First-principles data

formula & system & theory & remark & absolute electrostatic potential energy difference between the vacuum regions on either side of the slab [eV] \\
\hline
free-standing HfO2 slab (parent phase: monoclinic P21/c, orientation: (010), cation layers: 6) & adsorbate density 4 H2O/26 Å² on each face & LDA on r2SCAN+rVV10 geometries & not checked against measurements; some molecules are loosely bound and turn easily; sensitive to the arrangement of H & 0.00 \\